Simulation summary

Formula  Space group  Theory  Result
Cu5Na8O10  No. 8  DFT-HSE06  magnitude of the largest Cu magnetic moment within atomic spheres 0.69 μ_B; magnitude of the largest O magnetic moment within atomic spheres 0.16 μ_B
Mn4La2Sr2O11  No. 139  DFT-HSE06  magnitude of the largest Mn magnetic moment within atomic spheres 3.22 μ_B
TiRb3F8  No. 63  DFT-HSE06  magnitude of the largest F magnetic moment within atomic spheres 0.48 μ_B
Mn2OF3  No. 62  DFT-HSE06  magnitude of the largest Mn magnetic moment within atomic spheres 4.19 μ_B